DFT results

formula; space group; system; functional; remark; result
ThNi3; P6_3/mmc; -; r2SCAN; -; incompressibility 130 GPa
BaPd2Pt6HgSi8; P1; -; r2SCAN; -; atomic volume 18.1 Å^3/atom
Ba2Sb; I4/mmm; (110) slab; PBEsol; perhaps lowered by a distortion; surface energy σ 0.37 J/m^2
ZnAlAsS; Pca21; -; r2SCAN; -; "rigidity modulus 39 GPa; Young's modulus of elasticity 100 GPa"
α-W2C; P-3m1; -; r2SCAN; -; total magnetic moment per atom 0.00 μB per atom
SiB6CP6; R3m; (11-23) slab; r2SCAN+rVV10; may be polar; surface energy σ 2.51 J/m^2
TaPd10Cu4; C2/m; -; r2SCAN; -; "crystal density 11.64 g/cc; energy above the lowest-energy combination of other phases 105 meV/atom; atomisation energy per atom 4.44 eV per atom; DOS at the Fermi level 0.74 per eV per atom"
CuTiSe2; R3m; -; optB86b-vdW; -; "crystal density 5.89 g/cc; energy above the lowest-energy combination of other phases 109 meV/atom; DOS at the Fermi level 0.63 per eV per atom"
LaInN2; Pna2_1; -; HSE06; -; calculated VBM–CBM gap 2.34 eV
Pt8Ge; I4/mmm; -; the RPA on formation and cohesion (on r2SCAN's orbitals); -; "RPA formation energy -0.11 eV per atom; RPA cohesive energy 5.50 eV per atom"
Li6Mo2Te3Se4; P312; -; r2SCAN+rVV10; -; E_f -0.95 eV per atom
GeV16S24; P-1; -; r2SCAN; -; atomic volume 17.6 Å^3/atom
Zn9Mn9N17; P3m1; -; r2SCAN; -; calculated VBM–CBM gap 0.22 eV
Li2MgCl4; Imma; -; HSE06; -; calculated VBM–CBM gap 6.89 eV
InGa3S5; R32; -; HSE06; -; calculated VBM–CBM gap 1.82 eV
CdTa2O6; P4_2/mnm; -; r2SCAN; -; "rigidity modulus 79 GPa; Young's modulus of elasticity 209 GPa"